HSE06 on r2SCAN geometries run on amorphous gallium zinc oxide with an atomic Ga:Zn ratio of 5:1, O atom (bonded to 2 Ga; to 3 Ga without the defect; 3.03 Å from the defect) at interstitial H (charge +1; as a hydroxyl; nearest metals Ga at 2.4 Å, Ga at 2.5 Å, Ga at 2.9 Å, Ga at 3.0 Å and Ga at 3.0 Å) (remark: such values missed their lab check; a learned potential made the glass) finished: oxygen-17 quadrupolar coupling C_Q = 5.48 MHz
HSE06 on r2SCAN geometries run on a-In–Ga–Zn–O with cation ratio In:Ga:Zn = 5:1:3, O atom (bonded to 1 Ga and 3 Zn; 2.50 Å from the defect) at interstitial H (charge -1; as a hydroxyl; nearest metals Zn at 2.6 Å, Zn at 2.6 Å, In at 2.6 Å, In at 2.6 Å and Ga at 2.7 Å) (remark: such values missed their lab check; a learned potential made the glass; metals trap two of the electrons, and in HSE06 such forms are almost never as stable as charge +1; includes a lasting rearrangement of the glass) finished: oxygen-17 quadrupolar coupling C_Q = 3.31 MHz
LAK on r2SCAN geometries run on amorphous indium zinc oxide with an atomic In:Zn ratio of 2:1, O atom (bonded to 2 In and 2 Zn; 2.87 Å from the defect) at interstitial H (charge +1; as a hydroxyl; nearest metals Zn at 2.4 Å, In at 2.8 Å, In at 2.8 Å, In at 2.9 Å and In at 3.2 Å) (remark: such values missed their lab check; a learned potential made the glass; the sign means little, as η is near 1) finished: oxygen-17 quadrupolar coupling C_Q = -1.65 MHz
HSE06 on r2SCAN geometries run on amorphous indium zinc oxide with an atomic In:Zn ratio of 1:2, O atom (bonded to 2 In and 2 Zn; 2.86 Å from the defect) at an O vacancy holding one H (charge +1; as H on metal; the missing O was bonded to 2 In and 2 Zn; nearest metals Zn at 1.9 Å, In at 2.0 Å, Zn at 2.3 Å, In at 2.4 Å and Zn at 3.3 Å) (remark: such values missed their lab check; a learned potential made the glass; the sign means little, as η is near 1) finished: oxygen-17 quadrupolar coupling C_Q = 2.25 MHz
HSE06 on r2SCAN geometries run on amorphous indium gallium oxide with an atomic In:Ga ratio of 1:5, O atom (bonded to 2 In and 2 Ga; 3.66 Å from the defect) at an O vacancy with one H 2.2 Å away (charge -1; as H on metal; the missing O was bonded to 3 Ga; the metals nearest to the vacant site are Ga at 1.5 Å, Ga at 1.6 Å, Ga at 2.2 Å, In at 3.2 Å and Ga at 3.4 Å) (remark: such values missed their lab check; a learned potential made the glass; metals trap two of the electrons, and in HSE06 such forms are almost never as stable as charge +1) finished: oxygen-17 quadrupolar coupling C_Q = -2.19 MHz
HSE06 on r2SCAN geometries run on a-In–Ga–Zn–O with cation ratio In:Ga:Zn = 3:1:1, O atom (neighbours Ga at 1.91 Å (which has 4 O), In at 2.08 Å (4 O), In at 2.22 Å (5 O), In at 2.38 Å (6 O); 2.84 Å from the defect) at an O vacancy holding one H (charge +1; as H on metal; the missing O was bonded to 4 In; nearest metals In at 2.1 Å, In at 2.2 Å, In at 2.6 Å, In at 2.6 Å and In at 3.7 Å) (remark: such values missed their lab check; a learned potential made the glass) finished: oxygen-17 quadrupolar coupling C_Q = -2.86 MHz, EFG asymmetry parameter η = 0.70
r²SCAN run on amorphous Ga-Zn oxide (Ga:Zn = 1:5), O atom (bonded to 1 Ga and 3 Zn; 2.87 Å from the defect) at an O vacancy (charge 0; the missing O was bonded to 1 Ga and 3 Zn; nearest metals Ga at 1.4 Å, Zn at 1.7 Å, Zn at 2.0 Å, Zn at 2.3 Å and Zn at 3.4 Å) (remark: such values missed their lab check; a learned potential made the glass) finished: oxygen-17 quadrupolar coupling C_Q = -2.15 MHz, EFG asymmetry parameter η = 0.83
HSE06 on r2SCAN geometries run on amorphous In-Zn oxide (In:Zn = 5:1), O atom (bonded to 4 In at 2.12 to 2.40 Å), defect-free, quenched sample 7 (remark: such values missed their lab check; a learned potential made the glass) finished: oxygen-17 quadrupolar coupling C_Q = 2.82 MHz
LAK on r2SCAN geometries run on a-In–Ga–Zn–O with cation ratio In:Ga:Zn = 3:2:1, O atom (bonded to 1 In and 2 Ga; 2.78 Å from the defect) at an O vacancy holding two H (charge 0; as two H on metals; the missing O was bonded to 2 In and 2 Ga; nearest metals Ga at 1.6 Å, Ga at 1.9 Å, In at 2.9 Å, In at 3.4 Å and In at 3.5 Å) (remark: such values missed their lab check; a learned potential made the glass; includes a lasting rearrangement of the glass) finished: oxygen-17 quadrupolar coupling C_Q = 4.11 MHz
r²SCAN run on a-In–Ga–Zn–O with cation ratio In:Ga:Zn = 4:1:1, O atom (bonded to 4 In; 3.26 Å from the defect) at an O vacancy (charge 0; the missing O was bonded to 3 In and 1 Zn; nearest metals In at 1.9 Å, In at 2.2 Å, Zn at 2.5 Å, In at 2.6 Å and Ga at 3.2 Å) (remark: such values missed their lab check; a learned potential made the glass) finished: oxygen-17 quadrupolar coupling C_Q = 2.23 MHz, EFG asymmetry parameter η = 0.72
LAK on r2SCAN geometries run on amorphous indium gallium oxide with an atomic In:Ga ratio of 3:1, O atom (bonded to 3 In; 3.84 Å from the defect) at an O vacancy with one H 3.2 Å away (charge -1; as H on metal; the missing O was bonded to 4 In; the metals nearest to the vacant site are In at 1.8 Å, In at 1.8 Å, In at 2.4 Å, In at 3.8 Å and In at 3.8 Å) (remark: such values missed their lab check; a learned potential made the glass; metals trap two of the electrons, and in HSE06 such forms are almost never as stable as charge +1) finished: oxygen-17 quadrupolar coupling C_Q = 4.12 MHz
HSE06 on r2SCAN geometries run on amorphous In-Ga oxide (In:Ga = 1:2), O atom (bonded to 1 In and 2 Ga; 2.84 Å from the defect) at interstitial H (charge -1; as a hydroxyl; nearest metals Ga at 2.4 Å, Ga at 2.5 Å, Ga at 2.5 Å, In at 2.9 Å and Ga at 3.2 Å) (remark: such values missed their lab check; a learned potential made the glass; metals trap two of the electrons, and in HSE06 such forms are almost never as stable as charge +1) finished: oxygen-17 quadrupolar coupling C_Q = 5.90 MHz
HSE06 on r2SCAN geometries run on amorphous In2O3, O atom (bonded to 4 In; 2.78 Å from the defect) at an O vacancy holding one H (charge -1; as H on metal; the missing O was bonded to 4 In; nearest metals In at 1.9 Å, In at 2.2 Å, In at 2.4 Å, In at 2.4 Å and In at 3.4 Å) (remark: such values missed their lab check; a learned potential made the glass; it may ionize in a larger cell; metals trap two of the electrons, and in HSE06 such forms are almost never as stable as charge +1; includes a lasting rearrangement of the glass) finished: oxygen-17 quadrupolar coupling C_Q = 4.63 MHz
r²SCAN run on a-In–Ga–Zn–O with cation ratio In:Ga:Zn = 10:1:1, O atom (bonded to 3 In; 3.02 Å from the defect) at an O vacancy holding one H (charge -1; as H on metal; the missing O was bonded to 3 In and 1 Ga; nearest metals In at 1.8 Å, Ga at 1.9 Å, In at 2.4 Å, In at 2.8 Å and In at 3.4 Å) (remark: such values missed their lab check; a learned potential made the glass; it may ionize in a larger cell; metals trap two of the electrons, and in HSE06 such forms are almost never as stable as charge +1) finished: oxygen-17 quadrupolar coupling C_Q = 5.83 MHz, EFG asymmetry parameter η = 0.15
HSE06 on r2SCAN geometries run on amorphous gallium zinc oxide with an atomic Ga:Zn ratio of 1:1, O atom (bonded to 3 Ga; 3.64 Å from the defect) at interstitial H (charge -1; as H on metal; nearest metals Zn at 1.7 Å, Ga at 1.8 Å, Zn at 3.1 Å, Zn at 3.2 Å and Ga at 3.2 Å) (remark: such values missed their lab check; a learned potential made the glass; usually not the lowest form at this charge) finished: oxygen-17 quadrupolar coupling C_Q = 5.64 MHz
r²SCAN run on amorphous In-Ga-Zn oxide (In:Ga:Zn = 1:1:2), O atom (bonded to 3 In; 3.46 Å from the defect) at interstitial H (charge -1; as H on metal; nearest metals Zn at 1.6 Å, In at 1.9 Å, Ga at 2.5 Å, Ga at 3.0 Å and Ga at 3.4 Å) (remark: such values missed their lab check; a learned potential made the glass; usually not the lowest form at this charge; includes a lasting rearrangement of the glass) finished: oxygen-17 quadrupolar coupling C_Q = 5.20 MHz, EFG asymmetry parameter η = 0.39